Computed values

With DFT (r2SCAN), we obtain for chalcopyrite CuGaSe2 in I-42d a polycrystalline shear modulus G of 32.2 GPa, a polycrystalline elastic modulus E of 83.8 GPa, an elastic stiffness coefficient c12 of 56.1 GPa, an elastic stiffness coefficient c13 of 56.8 GPa, an elastic stiffness coefficient c33 of 97.3 GPa and an elastic stiffness coefficient c66 of 44.4 GPa.

With revPBE+D3, we obtain for CaB6 in Pm-3m a polycrystalline shear modulus G of 88.4 GPa, a polycrystalline elastic modulus E of 223 GPa, a polycrystalline Poisson's ratio ν of 0.260, an elastic stiffness coefficient c11 of 456 GPa, an elastic stiffness coefficient c12 of 4.5 GPa and an elastic stiffness coefficient c13 of 4.5 GPa. As measured, it has a Young's modulus of 451.11 GPa (293 K).